Calculated properties

[r2SCAN+rVV10] w-GaN:La with La at 25% of cation sites, zero stress, one Ga36La12N48 special quasirandom structure (SQS) (remark: this method missed its lab check): ε∞,⊥ = 6.55, electronic contribution-only relative permittivity ε∞,33, 3 ∥ c = 6.59
[transition-state theory on r2SCAN+rVV10] amorphous Al2O3 with 7.2 OH per 100 Å² of surface, reaction O-H* + SiPh(OMe)3 → O-SiPh(OMe)2* + MeOH (SiPh(OMe)3 = trimethoxy(phenyl)silane), at a gas pressure of 10 Pa, in a 2.22 nm² simulation cell (remark: not checked against measurements; one patch of a glass that a learned potential made; the slab has a lower form; with estimated vibrations): EA (Arrhenius) for volatile product desorption at 250 °C = 0.71 eV, lg(A/s⁻¹), desorption of the gaseous product, T = 250 °C = 16.6, log10(k_des/s⁻¹) of the gaseous product at 250 °C = 9.8
[r2SCAN with semicore states] amorphous In-Ga-Zn oxide (In:Ga:Zn = 3:2:1), O atom (bonded to 1 In, 1 Ga and 2 Zn at 1.85 to 2.39 Å), defect-free, quenched sample 1 (remark: such values missed their lab check; a learned potential made the glass): ¹⁷O NMR quadrupolar coupling parameter C_Q = -2.60 MHz
[PBEsol ΔSCF on r2SCAN geometries] α-quartz silica, S incorporated on the O sublattice adjacent to Mg incorporated on the Si sublattice, charge +2, atom: O with 1 S at 1.60 Å and 1 Si at 1.72 Å, 1.5 Å from the defect (remark: such values missed their lab check): O 1s core-level shift relative to the perfect crystal = 2.68 eV
[detailed balance with unit sticking on optB88-vdW//rev-vdW-DF2] C2H2 adsorbed on the N termination of epsilon-TaN(10-11) (remark: the same calculation in rev-vdW-DF2 missed its lab check on binding energies): log10 k_des (s⁻¹) at 200 °C = -20.7, log10 k_des (s⁻¹) at 300 °C = -14.1, log10 k_des (s⁻¹) at 400 °C = -9.5
[HSE06 ΔSCF on r2SCAN+rVV10 geometries] bare Si(100), with buckled dimers (p(2×2)), C atom (bonded to 2 O and C, and to Si of the surface) of intact adsorbed EtCOOH, coverage 0.85 per nm²: EB(C 1s) (adsorbate-free surface E_vac = 0, calibrated to one experimental line) = 291.65 eV
[r2SCAN+rVV10] tetragonal (P42/nmc) Hf0.5Zr0.5O2 with La on 12.5% of the cation sites and compensating vacancies on 3.12% of the O sites, clamped to the polar phase's (111) plane at +2% biaxial strain, in its own lowest orientation, one quasi-random Hf14Zr14La4O62 cell (remark: the tetragonal cell is distorted, and is tetragonal only on average): Q_Bader(La), mean = 2.16 e, Q_Bader(Hf), mean = 2.73 e, Q_Bader(Zr), mean = 2.68 e, Q_Bader(O), mean = -1.36 e
[ωB97X-D3(BJ)] gaseous CF2Cl2⁻, doublet, much stretched, anion of: dichlorodifluoromethane: Hirshfeld charge on C = 0.04 e, Hirshfeld charge per F atom = -0.12 e, least positive Hirshfeld partial charge among the chlorine atoms = -0.63 e, Hirshfeld charge of the most positive chlorine atom = -0.18 e, Hirshfeld spin population on the C atom = 0.49, Hirshfeld spin on each F = 0.05
[ωB97M-V//ωB97X-D3(BJ)] gaseous AlCl2(NH3), name: amminedichloroaluminium (remark: not checked against measurements): vertical ionisation energy (VIE) = 7.21 eV, adiabatic ionization energy = 5.99 eV, electron affinity at the fixed neutral geometry = 0.87 eV, adiabatic electron affinity EA_ad (anion fragments into a weakly bound complex) = 1.55 eV, anion VDE (anion is a weakly bound complex of fragments) = 3.17 eV
[r2SCAN meta-GGA] amorphous InGaZnO4, O atom (bonded to 2 In and 2 Zn; 3.35 Å from the defect) at interstitial H (charge -1; as a hydroxyl; nearest metals Ga at 2.4 Å, Ga at 2.4 Å, Zn at 2.6 Å, Zn at 3.1 Å and Zn at 3.1 Å) (remark: not checked against measurements; a learned potential made the glass; metals trap two of the electrons, and in HSE06 such forms are almost never as stable as charge +1; includes a lasting rearrangement of the glass; without the cell's charged background, about 0.2 eV higher per unit of positive charge; with the core hole its sign may differ): initial-state O 1s core-level binding energy shift relative to the O average in the defect-free film = 0.23 eV, change in the atom's initial-state O 1s binding energy on introducing the defect = 0.01 eV
[ωB97M-V/SMD//B3LYP-D4 with 12 explicit outer waters] [Mn(HO2)3(H2O)3]- (solvent: water), octahedral, sextet, ligand bound by 2 O and 1 OH, protonated at O ×2 and coordinated O; ligand, in any protonation state: peroxide: sum of IAO charges on the outer-shell water molecules = -0.27 e
[optB88-vdW//rev-vdW-DF2] CH3C* on Si-terminated Mo5Si3(110) (remark: the same calculation in rev-vdW-DF2 missed its lab check): reaction energy of formation from gaseous CH4 and gaseous H2 = 1.36 eV
[PBEsol (partly with r2SCAN force constants) + T-matrix and Boltzmann transport] β-gallium(III) oxide (C2/m), C incorporated on the O sublattice, threefold (two tetrahedral Ga neighbors) O site, charge +4, C relaxed off the site, like an interstitial beside a vacancy, no free-carrier scattering, 1e20 defects/cm³, axes b < c < a (remark: the same calculation in r2SCAN missed its lab check on dopants that give free carriers; the defect's scattering is probably a little low; rough, as an atom is too loosely held to be harmonic): lattice thermal conductivity along the a axis at 300 K = 6.04 W/(m·K), κph (∥ b, T = 300 K) = 9.84 W/(m·K), lattice thermal conductivity perpendicular to the ab plane at 300 K = 8.64 W/(m·K)
[HSE06-D3(BJ)//r2SCAN+rVV10] otherwise hydrogen-covered silicon (001)-(2×1) surface, reaction Ge2H6(g) → GeH3* + GeH3* (dissociative adsorption; GeH3 goes to the Si atom and GeH3 to the As atom) at the two atoms of one dimer (bare Si and bare As), in-plane supercell area 2.36 nm² (remark: not checked against measurements): binding energy before reaction (negative if bound) = -0.64 eV
[HISS] interstitial O2 in amorphous InGaZnO_x (In:Ga:Zn = 2:1:2), site: beside a void, species at charge 0: triplet O2, metal bonds: none for one O and Zn at 2.32 Å for the other, Fermi level: CBM, reference: O2 gas (remark: a learned potential made the glass; not checked against measurements, and a related check on crystals missed; without dispersion; one site in one model): E_f (q = 0) = 1.34 eV, E_f (q = -2) = -0.70 eV
[r2SCAN ΔSCF] W(110)/a-SiO2/W(110) MIM structure with 1.8 added oxygen atoms per nm², Si atom (bonded to 2 O at 1.62 to 1.76 Å and 2 W at 2.36 to 2.85 Å; 1.9 Å into the amorphous SiO2 from the electrode's outer plane) in a stack (remark: atoms' shifts narrowly missed their lab check; one small model of the interface; the stack has a lower, rebuilt form; the oxide's binding energies are probably too high): binding energy of the silicon 2p core level from the Fermi energy, calibrated using one experimental line = 100.76 eV
[LAK on r2SCAN geometries] amorphous InGaZnO_x (In/Ga/Zn molar ratio 1/3/6), In atom (neighbours O at 2.08, 2.12, 2.14, 2.14 and 2.20 Å; nearest metal Zn at 3.24 Å; 4.13 Å from the defect) at interstitial H (charge 0; as H on metal; nearest metals Zn at 1.7 Å, Zn at 1.7 Å, Ga at 2.5 Å, Zn at 2.9 Å and In at 3.4 Å) (remark: a learned potential made the glass; the structure isn't a minimum in HSE06; the isotropic part lacks core polarization; this form is never the stable one in HSE06): ¹¹⁵In isotropic hyperfine coupling constant = -15.8 MHz, ¹¹⁵In HFCC (smallest-magnitude principal component) = -12.8 MHz, ¹¹⁵In hyperfine coupling tensor principal component (intermediate in magnitude) = -17.1 MHz, ¹¹⁵In A-tensor principal value (largest by absolute value) = -17.6 MHz
[r2SCAN+rVV10] amorphous HfO2 with 6.7 OH per 100 Å² of surface, tetrakis(ethylmethylamido)hafnium adsorbed on a full inhibitor layer of (dimethylamino)trimethylsilane (bound by SiMe3(NMe2) + H* → SiC3H9* + C2H7N; 2.5 per nm²), in-plane cell area 1.19 nm² (remark: one patch of a glass that a learned potential made): shortest carbon–hydrogen distance, from the molecule to the surface = 2.45 Å, height of the precursor's Hf relative to the undisturbed layer's topmost non-H atom = 1.4 Å, sum of the Bader net atomic charges over the adsorbed molecule = 0.01 e
[HSE06 on r2SCAN+rVV10 geometries] a stack of MoS2, MoS2 and WS2 (bottom to top) in AbA BcB CbC stacking, sites lettered from the bottom, anions in capitals, strained to a common lattice (remark: not checked against measurements): valence band maximum at the Γ point with respect to the top-surface vacuum level = -5.765 eV, layer 1 contribution to the VBM (layers counted from the bottom) = 12 %, layer 2 contribution to the VBM (layers counted from the bottom) = 50 %, layer 3 contribution to the VBM (layers counted from the bottom) = 38 %, conduction band minimum at K relative to the top vacuum level = -4.247 eV, layer-resolved CBM weight (layer 1, numbered bottom to top) = 100 %
[r2SCAN + a Boltzmann size-effect model] cubic Pt7Cu (Fm-3m), (111) surface orientation, [10-1] transport direction, no grain boundaries, purely diffuse surface scattering (remark: not checked against measurements; its bulk resistivity comes from a calculation that missed its lab check): resistivity at 295 K for a film thickness of 5 nm = 13.2 uOhm cm, resistivity at 295 K for a film thickness of 10 nm = 11.6 uOhm cm, resistivity at 295 K for a film thickness of 20 nm = 10.8 uOhm cm
[PBEsol + non-self-consistent spin-orbit coupling on rescaled r2SCAN geometries] cubic IrAl (Pm-3m), self-supporting film (orientation (110), thickness 1.06 nm), 5 layers of atoms, upper face decorated with ordered fluorine adatoms (7.9 nm⁻²), J ∥ [1-10], T = 300 K (remark: not checked against measurements): Sharvin conductance per unit width = 4.89 G₀/nm, Sharvin conductance per unit cross section GSh/A = 0.359 ×10¹⁵ S/m², ballistic conductance per area normalized to the bulk value = 1.17, (σ/τ)/(σ/τ)_bulk at equal constant τ = 0.869, ballistic conductance relative to the clean film along the same crystal direction = 0.942
[r2SCAN-D4//ωB97X-D3(BJ)] gaseous MgCp, name: (cyclopentadienyl)magnesium (remark: not checked against measurements): vertical ionisation energy (VIE) = 6.80 eV, adiabatic ionization energy = 6.62 eV, electron affinity at the fixed neutral geometry = 0.60 eV, EA_adiab = 0.74 eV, VDE (anion) = 1.60 eV
[r2SCAN+rVV10 on r2SCAN geometries] hexagonal silicon nitride (P6_3/m), (10-10) cleavage through a layer of interstitial H, β-Si3N4 structure, H areal density 9.06 nm⁻² (2 per primitive 2D cell), charge-neutral cell, cleaved at an interlayer spacing of 1.24 Å, both surfaces Si-terminated (remark: not checked against measurements): W_sep(with H) − W_sep(pure) per H atom for rigid cleavage = -2.62 eV, peak cohesive stress in unrelaxed cleavage, approximated by the stress at r2SCAN's peak-stress opening = 29.0 GPa, relative shift of the maximum traction from the pure-crystal value, estimated at the opening of maximum traction in r2SCAN = -49.6 %
[r2SCAN+rVV10//rev-vdW-DF2] *AlCl3I → *AlCl2I + *Cl on Al3Ta(110) (Al-terminated) (remark: this method puts whole depositions too far uphill): reaction energy with each species adsorbed separately = -0.89 eV